{"formula": "Y8Ge5Sn", "sg": "I-4", "xc": "DFT-LDA", "near-Fermi-level density of states (DOS, window half-width ≈ 0.4 eV) [states/eV per atom]": 0.442}
{"formula": "K4MnCl6 (potassium hexachloromanganate(II))", "sg": "Im-3m, cubic", "xc": "PBEsol+DMFT", "maximum long-time d-shell magnetic moment in the paramagnetic phase [μ_B]": 4.871, "largest instantaneous d-shell moment m_inst [μ_B]": 4.884}
{"formula": "TaAs2 (tantalum diarsenide)", "sg": "C2/m, monoclinic", "case": "(010) face, 6.7 Å film", "xc": "HISS", "calculated bandgap [eV]": 0.00}
{"formula": "Ca3Ni2Ga3(010)", "sg": "C2/m, monoclinic", "case": "8.2 Å film", "xc": "r2SCAN meta-GGA", "calculated bandgap [eV]": 0.00}
{"formula": "SrRuFeGe2", "sg": "I-4m2, tetragonal", "case": "neutral Va_Ru, 25-atom cell, from the pure elements", "xc": "r2SCAN meta-GGA", "defect formation energy [eV]": 1.27}
{"formula": "Pt2Ni3(101)", "sg": "I4/mmm, tetragonal", "case": "10.6 Å film", "xc": "r2SCAN meta-GGA", "specific surface energy [J m⁻²]": 2.11}
{"formula": "MgZn6S7", "sg": "R3m, rhombohedral", "xc": "DFT (PBEsol)", "calculated max. energy gap near E_F [eV]": 2.153, "calculated E_gap (HOMO-LUMO) [eV]": 2.153}
{"formula": "Zr2TiSnO8", "sg": "C222, orthorhombic", "xc": "DFT-LDA", "remark": "doubtful: it includes the strain energy of another functional's geometry", "enthalpy of mixing ΔH_mix from the I-4m2 end members ZrTiO4 and ZrSnO4 [meV per atom]": 1.094}
{"formula": "SrMg2Rh2", "sg": "P4/mbm", "case": "(100) surface, 3.9 Å film", "xc": "optB88-vdW", "remark": "doubtful: it includes the strain energy of another functional's geometry", "specific surface energy [J m⁻²]": 1.43}
{"formula": "FeNb2O6 (iron(II) niobate)", "sg": "C2/m, monoclinic", "case": "(001) face, 17.9 Å film", "xc": "HSE06 hybrid DFT", "specific surface energy [J m⁻²]": 0.95}
{"formula": "MgIn8(001)", "sg": "I4/mmm, tetragonal", "case": "9.8 Å film", "xc": "r2SCAN meta-GGA", "remark": "doubtful", "specific surface energy [J m⁻²]": 0.32}
{"formula": "wolframite-type GaTaO4", "sg": "P2/c", "xc": "r2SCAN+D3(BJ)", "relative permittivity ε_r (electronic contribution, averaged over directions)": 4.618, "isotropically averaged refractive index n(λ → ∞)": 2.149}
{"formula": "SrCuCrAs2", "sg": "I-4m2, tetragonal", "xc": "DFT (PBEsol)", "softest optical mode frequency at q = 0 (negative if unstable) [1/cm]": 92.36}
{"formula": "Ba5Mg", "sg": "P4/mmm, tetragonal", "xc": "PET-MAD-S 1.6 (machine-learned potential)", "arithmetic mean of the Voigt and Reuss shear moduli [GPa]": 6.58, "Hill Young's modulus E_H [GPa]": 15.67, "c11 [GPa]": 17.88, "c12 [GPa]": 2.65, "c13 [GPa]": 5.78, "c33 [GPa]": 12.08}
{"formula": "PdZn7", "sg": "Fm-3m, cubic", "case": "Al_Zn (next to 12 Zn), 1 in 28", "xc": "HSE06 hybrid DFT", "near-Fermi-level density of states (DOS, window half-width ≈ 0.4 eV) [states/eV per atom]": 0.245}
{"formula": "YScN2", "sg": "I41/amd, tetragonal", "xc": "DFT (PBEsol)", "average volume per atom [Å3/atom]": 12.8}